First-principles data

When chalcopyrite CdSiAs2 (space group I-42d) (+1.5% shear strain between [110] and [001]) is calculated with GGA-PBEsol, the lowest optical phonon frequency at Γ (imaginary shown as negative) is 44.89 1/cm.

When tetragonal Ga3SiY6Zn2 (space group I4mm) (on the lattice of Mg2Y6Ga3Si) is calculated with SevenNet-l3i5 (machine-learned potential), the lowest optical phonon frequency at Γ (imaginary shown as negative) is 58.24 1/cm.

We ran SevenNet-l3i5 (machine-learned potential) on modified spinel Mg2O4Si and found that its lowest optical phonon frequency at Γ (imaginary shown as negative) is 173.9 1/cm.

When tetragonal AlInMgTe4 (space group I-4) is calculated with r²SCAN, the lowest optical phonon frequency at Γ (imaginary shown as negative) is 56.30 1/cm, the orientationally averaged electronic relative permittivity εr,∞ is 6.920, the long-wavelength refractive index n∞ averaged over polarisation directions is 2.631 and the optical birefringence (extraordinary minus ordinary) is 0.038.

When triclinic Ag2GaSScSe3 (space group P1) is calculated with r²SCAN, the lowest optical phonon frequency at Γ (imaginary shown as negative) is 23.50 1/cm.

When tetragonal As2CsMg4P (space group P4/mmm) (-1% biaxial strain in the (100) plane) is calculated with vdW-DF3-opt1, the lowest optical phonon frequency at Γ (imaginary shown as negative) is 50.85 1/cm.

We ran MACE-MPA-0 (machine-learned potential) on cubic Ge2Si (space group Fm-3m) and found that its lowest optical phonon frequency at Γ (imaginary shown as negative) is 109.9 1/cm.

When tetragonal AlGaNa2Te4 (space group I-42m) is calculated with GGA-PBEsol, the lowest optical phonon frequency at Γ (imaginary shown as negative) is 65.23 1/cm.

When monoclinic AsB4N2P (space group Pm) is calculated with GFN1-xTB (tight binding), the lowest optical phonon frequency at Γ (imaginary shown as negative) is 172.0 1/cm.

We ran r²SCAN+D3(BJ) on Ba2BiNbO6 (space group C2/m) and found that its lowest optical phonon frequency at Γ (imaginary shown as negative) is 57.87 1/cm, its orientationally averaged electronic relative permittivity εr,∞ is 5.472 and its long-wavelength refractive index n∞ averaged over polarisation directions is 2.339.

We ran PET-MAD-S 1.6 (machine-learned potential) on cubic AuCu4Zr (space group F-43m) (+0.8% biaxial strain in the (111) plane) and found that its lowest optical phonon frequency at Γ (imaginary shown as negative) is 99.31 1/cm.

When trigonal ordered ZnS0.5Te0.5 (space group P3m1) (+2% uniaxial strain along [11-20]) is calculated with MACE-MPA-0 (machine-learned potential), the lowest optical phonon frequency at Γ (imaginary shown as negative) is 30.28 1/cm.

When wakefieldite (O4VY) (+4.5% shear strain between [001] and [100]) is calculated with MACE-MPA-0+D3(BJ) (machine-learned potential), the lowest optical phonon frequency at Γ (imaginary shown as negative) is 101.5 1/cm.

When tetragonal AsBrCa3Cl2 (space group P4/mmm) is calculated with PET-OMAD-S (machine-learned potential), the lowest optical phonon frequency at Γ (imaginary shown as negative) is 28.46 1/cm.

When monoclinic La2LiNbO6 (space group P21/c) (+4.5% shear strain between [001] and [010]) is calculated with GGA-PBEsol, the lowest optical phonon frequency at Γ (imaginary shown as negative) is 66.60 1/cm.

When tetragonal AgCu2SbTe4 (space group I-42m) is calculated with r²SCAN, the lowest optical phonon frequency at Γ (imaginary shown as negative) is 38.28 1/cm.

We ran GGA-PBEsol on Ta2Si3C5 (space group P3m1) and found that its lowest optical phonon frequency at Γ (imaginary shown as negative) is 55.51 1/cm.

When rhombohedral Cl3Si (space group R-3) (at 4 GPa) is calculated with rVV10, the lowest optical phonon frequency at Γ (imaginary shown as negative) is 56.23 1/cm.

We ran r²SCAN on rhombohedral CsInO2 (space group R-3m) and found that its lowest optical phonon frequency at Γ (imaginary shown as negative) is 58.14 1/cm, its orientationally averaged electronic relative permittivity εr,∞ is 4.201, its long-wavelength refractive index n∞ averaged over polarisation directions is 2.050 and its optical birefringence (extraordinary minus ordinary) is -0.094.

We ran GGA-PBEsol on orthorhombic AlMnSn (space group Pnma) (+1.6% biaxial strain in the (001) plane, other dimensions held) and found that its lowest optical phonon frequency at Γ (imaginary shown as negative) is 89.15 1/cm.

We ran GGA-PBEsol on orthorhombic MoO8V2 (space group Cmm2) and found that its lowest optical phonon frequency at Γ (imaginary shown as negative) is -121.3 1/cm.

When cubic OSc6Sn2 (space group Fm-3m) is calculated with SevenNet-0 (machine-learned potential), the lowest optical phonon frequency at Γ (imaginary shown as negative) is -139.8 1/cm.

When orthorhombic Cu2S3Sn (space group Imm2) is calculated with MACE-MPA-0 (machine-learned potential), the lowest optical phonon frequency at Γ (imaginary shown as negative) is 69.02 1/cm.

We ran r²SCAN+D3(BJ) on ZrW2O8 (space group P-3m1) and found that its lowest optical phonon frequency at Γ (imaginary shown as negative) is 27.76 1/cm.

When monoclinic CaCu2Sn2 (space group C2/m) (on the lattice of SrCu2Sn2) is calculated with PET-MAD-S 1.6 (machine-learned potential), the lowest optical phonon frequency at Γ (imaginary shown as negative) is 75.30 1/cm.

When trigonal Al3AsInSb3 (space group P3m1) (on the lattice of InGa3AsSb3) is calculated with r²SCAN, the lowest optical phonon frequency at Γ (imaginary shown as negative) is 34.01 1/cm.

When tetragonal CoInSc2 (space group P4/mmm) is calculated with HSE, the lowest optical phonon frequency at Γ (imaginary shown as negative) is 121.8 1/cm.

We ran rVV10 on rhombohedral As4Se3 (space group R-3m) (at 1.5 GPa) and found that its lowest optical phonon frequency at Γ (imaginary shown as negative) is 33.91 1/cm.

We ran HSEsol on tetragonal P2Ru2Y (space group I4/mmm) and found that its lowest optical phonon frequency at Γ (imaginary shown as negative) is 101.5 1/cm.

We ran HSE on monoclinic PSb3Si2Zn2 (space group C2) and found that its lowest optical phonon frequency at Γ (imaginary shown as negative) is 66.26 1/cm.

We ran PET-OMAD-S (machine-learned potential) on hexagonal GaYZn (space group P63mc) (at 4 GPa) and found that its lowest optical phonon frequency at Γ (imaginary shown as negative) is 117.8 1/cm.

When rhombohedral O2SrZn (space group R-3m) (at 12 GPa) is calculated with PET-OMAD-S (machine-learned potential), the lowest optical phonon frequency at Γ (imaginary shown as negative) is 104.1 1/cm.